Task: estimate the r2SCAN+D3(BJ) result for Bi3InS6 in R-3m (R-3m order with 17% unlike pairs).
Answer: conduction-band effective mass 0.24 m0

Task: estimate the GLLB-SC result for SbS2 in C2/m.
Answer: conduction-band effective mass 0.70 m0